Simulation summary

At the TM level, a neutral Si-site vacancy (site 2 of 3) in La2Rh3AlSi4 (P-4m2) (30-atom supercell, elemental reference states) (remark: doubtful: it includes the strain energy of another functional's geometry) shows an E_form of 2.3 eV.

At the SevenNet-0 (machine-learned potential) level, neutral W on the Nb site (site 2 of 2) in NbWS4 (R3m) (36-atom supercell, elemental reference states) (remark: doubtful: it includes the strain energy of another functional's geometry) shows an E_form of 0.3 eV.

According to HSE06, neutral Ir on the Te site in Zr6IrTe2 (P31m) (27-atom supercell, elemental reference states) (remark: doubtful: it includes the strain energy of another functional's geometry) has an E_form of 1.1 eV.

At the PBEsol level, neutral H in an interstitial position in NaMgCuF6 (P312) (27-atom supercell, elemental reference states) shows an E_form of -1.9 eV.

At the PBEsol level, the neutral In self-interstitial in In3Se2S2 (R3m) (28-atom supercell, elemental reference states) shows an E_form of -0.5 eV.

According to vdW-DF2, a neutral Np vacancy in NpAl3 (Pm-3m) (32-atom cell, Al-rich) (remark: doubtful: it includes the strain energy of another functional's geometry) has an E_form of 1.0 eV.

According to r2SCAN, a neutral H interstitial in PtAgBi2O6 (R3) (30-atom cell, from the pure elements) (remark: doubtful: it includes the strain energy of another functional's geometry) has an E_form of -1.1 eV.

At the vdW-DF-C09 level, a neutral Al-site vacancy (site 1 of 2) in In4GaAl2As7 (P1) (28-atom supercell, elemental reference states) (remark: doubtful: it includes the strain energy of another functional's geometry) shows an E_form of 3.2 eV.